Simulation summary

Within r2SCAN meta-GGA, a (011) slab of Y₆PdZn₅ intermetallic (space group Immm) (half a plane of Pd termination above Y) is found to have a displacement of surface palladium atoms away from the middle of the slab of -0.51 Å.

The (001) surface of Rb2Cu(H2P2O7)2·2H2O (space group P-1) (ending in O over H) was studied in r2SCAN meta-GGA, where its scalar surface stress ½ Tr f (positive if tensile) equals 0.2 N/m.

Within r2SCAN+U+rVV10, FeSi₂O₆ (space group C2/c) is found to have a theoretical band gap energy Eg of the free-standing monolayer of 1.63 eV and a theoretical minimum direct band gap of the monolayer of 1.75 eV.

Within PBE0, the complex formed by an interstitial H atom and an In vacancy in bixbyite In₂O₃ (space group Ia3̄) (remark: the host may rearrange around v_In–H_i(+2); the host may rearrange around v_In(+1)) is found to have a pairing energy (> 0 is attractive) for (V_In–Hᵢ)•• from V_In• + Hᵢ• of 1.03 eV.